{"formula": "AgAlGeS4", "sg": "I-4, tetragonal", "xc": "HSE", "calculated VBM–CBM gap [eV]": 3.21}
{"formula": "ordered YHf0.75Zr0.25Bi", "sg": "C2/m, monoclinic", "xc": "r2SCAN+SOC", "calculated VBM–CBM gap [eV]": 0.00}
{"formula": "Sb3GaP4", "sg": "P3m1, trigonal", "case": "constrained to the In3GaP4 lattice", "xc": "HSE", "calculated VBM–CBM gap [eV]": 0.00}
{"formula": "epsilon-Ag3Sn", "sg": "Pmmn", "case": "+2% biaxial strain in the (001) plane, other dimensions held", "lab value": "unstrained Ag3Sn (Pmmn): band gap 0 eV (a metal, no gap)", "xc": "GGA-PBEsol", "calculated VBM–CBM gap [eV]": 0.00}
{"formula": "Na2CaSnCl6", "sg": "R3, rhombohedral", "xc": "DFT-LDA", "calculated VBM–CBM gap [eV]": 3.52}
{"formula": "ordered In0.2Al0.8Sb", "sg": "Imm2, orthorhombic", "case": "(001) biaxial strain, ε = -1.5%", "xc": "HSE", "calculated VBM–CBM gap [eV]": 1.50}
{"formula": "Sc6InN7", "sg": "I4/mmm, tetragonal", "xc": "N12", "calculated VBM–CBM gap [eV]": 0.00}
{"formula": "VCu2Zn", "sg": "P4/mmm, tetragonal", "xc": "HSE", "calculated VBM–CBM gap [eV]": 0.00}
{"formula": "ordered Sc2Hf0.5Zr0.5Co3", "sg": "I4/mmm, tetragonal", "xc": "HSE", "calculated VBM–CBM gap [eV]": 0.00}
{"formula": "V3Hg", "sg": "Pm-3n, cubic", "xc": "HSE", "calculated VBM–CBM gap [eV]": 0.00}
{"formula": "LaCu2Ga3", "sg": "P6/mmm, hexagonal", "case": "(10-10) biaxial strain, ε = +1.6%", "xc": "HSE", "calculated VBM–CBM gap [eV]": 0.00}
{"formula": "K2PtS2", "sg": "Cmc21", "case": "at 4 GPa", "xc": "GW (G₀W₀@PBE)", "calculated VBM–CBM gap [eV]": 2.65}
{"formula": "Al2S2Te", "sg": "I4_1md, tetragonal", "xc": "DFT-LDA", "calculated VBM–CBM gap [eV]": 2.50}
{"formula": "KH2N", "sg": "P2_1/m, monoclinic", "xc": "GW (G₀W₀@HSE06)", "calculated VBM–CBM gap [eV]": 5.44}
{"formula": "GaCl2I", "sg": "C2/m, monoclinic", "case": "at 1.5 gigapascals", "xc": "optPBE-vdW", "calculated VBM–CBM gap [eV]": 2.54}
{"formula": "Ta3Nb3As3Sb2P", "sg": "C2, monoclinic", "case": "(001) biaxial strain, ε = -2.25%", "xc": "BEEF-vdW", "calculated VBM–CBM gap [eV]": 0.00}